Calculated properties

## As2 Mn1 O6 (P-31m, trigonal)
r2SCAN meta-GGA results
stabilisation energy of spiral magnetic order with respect to the lowest-energy collinear order: 0.2 meV per magnetic atom